DFT results

With hybrid DFT (HSE06), we obtain for trigonal S3 Se5 Ta2 W2 (space group P3m1) a density of states within about 0.4 eV of the Fermi level of 0.282 states/eV per atom.

Calculations on the (110) face of tetragonal Al5 Ir4 Rh1 (space group P4/mmm) (film 4.2 angstroms in thickness) with PET-OMat-S (machine-learned potential) yield a surface energy of 1.99 J/m².

Calculations on a neutral Si vacancy (site 3 of 3) in Ge3Si (space group P3) (72-atom cell, Ge-rich) with hybrid DFT (HSE06) (remark: doubtful: it includes the strain energy of another functional's geometry) yield a formation energy of 3.09 eV.

With hybrid DFT (HSE06), we obtain for monoclinic Cl3 Cr1 Rb1 (space group C2/c) (remark: not the ground state) a volume of 28.6 Å³ per atom.

With DFT (PBEsol), we obtain for the (11-20) surface of Cs2TcF6 (space group P-3m1) (6.2 Å film) a work function of 3.64 eV.

With PBEsol+SOC, we obtain for the (010) face of orthorhombic Ge3 Mn2 Pd1 Sc3 (space group Amm2) (film 5.6 angstroms in thickness) (remark: not the ground state) a magnetic moment of 0.80 μB per atom.

Calculations on the (110) surface of V5WRu4 (space group P4/mmm) (8.5 Å film) with hybrid DFT (HSE06) (remark: doubtful: it includes the strain energy of another functional's geometry) yield a surface energy of 2.76 J/m².

With DFT (r2SCAN), we obtain for WNi3 (space group I4/mmm) a formation energy of -0.04 eV per atom.

Calculations on monoclinic Ag1 Cl3 Mg1 (space group P21/m) with DFT-LDA (remark: doubtful: it includes the strain energy of another functional's geometry) yield a formation energy of -1.42 eV per atom.

With DFT (r2SCAN), we obtain for YBiO4 (space group P2/c) a shortest distance between two atoms of 2.028 Å.

Calculations on Fe4Co2SiGe (space group P-4m2) with MACE-MPA-0 (machine-learned potential) yield an energy of mixing from Fe2CoGe and Fe2CoSi in the F-43m structure of 3.708 meV/atom.

With DFT (r2SCAN), we obtain for an As-for-Se substitution (site 2 of 3) in trigonal Cs2 La2 S1 Se3 (space group P3m1) (16.7% As-doped) (remark: doubtful) a largest spin moment on one atom of 0.680 μB.

Calculations on a K-for-Sr substitution (site 3 of 3) in triclinic O3 Si1 Sr1 (space group P-1) (1 out of 6) with r²SCAN+rVV10 yield a net spin moment of the cell of 1 μB and a largest spin moment on one atom of 0.270 μB.

Calculations on the (11-20) face of trigonal Ag1 Al2 Au2 Ca1 (space group P-3m1) (film 4.4 angstroms in thickness) with r²SCAN+SOC yield a work function of 4.07 eV.

With MVS, we obtain for monoclinic Hf1 S2 Se2 V1 (space group C2/m) a density of states within about 0.2 eV of the Fermi level of 0.469 states/eV per atom, a spin polarisation near the Fermi level of 90.46 % and a largest spin moment on one atom of 1.292 μB.

With r²SCAN+D3(BJ)-ATM, we obtain for triclinic Al11 Cu6 Ga1 Ir6 (space group P1) (close dopant pair) (remark: doubtful: the cells may differ in a second way, such as a distortion that only some of them made, so their differences needn't come from the stated change) an interaction energy of the pair (negative for attraction) of -0.183 eV.

Calculations on a Sb-for-Ge substitution in monoclinic Ge1 Si3 W2 (space group P21/m) (1 out of 4) with DFT (r2SCAN) yield a substitution energy of 1.84 eV.

With DFT (PBEsol), we obtain for orthorhombic Ge4 Mo1 Si4 Ti2 W1 (space group C222) a formation energy of -0.40 eV per atom.

Calculations on the (010) face of orthorhombic Ca1 Cd1 Pd1 (space group Pnma) (film 8.6 angstroms in thickness) with r²SCAN+D3(BJ)-ATM yield a surface energy of 1.08 J/m².

Calculations on the (001) face of tetragonal Eu1 O4 V1 (space group I41/a) (film 8.5 angstroms in thickness) with hybrid DFT (HSE06) yield a magnetic moment of 1.00 μB per atom.

Calculations on monoclinic Ge1 Pd1 Se3 (space group C2/m) with r²SCAN+rVV10 yield a mean distance from Ge to its 4 nearest neighbours of 2.376 Å.

With TASK, we obtain for orthorhombic As2 Mg1 (space group Pna21) an electron effective mass of 0.49 electron masses.

Calculations on a nanosheet of triclinic Re2 S1 Te3 (space group P-1) (1 monolayer) with HSE06+D3 (remark: doubtful: the result may have an error that comes from the set-up or the analysis) yield an electron effective mass of 2.31 electron masses.

Calculations on a Sn-for-Si substitution in hexagonal C2 Si1 Ti2 W1 (space group P63/mmc) (1 out of 8) with AM05 (remark: doubtful: it includes the strain energy of another functional's geometry) yield a substitution energy of 0.59 eV.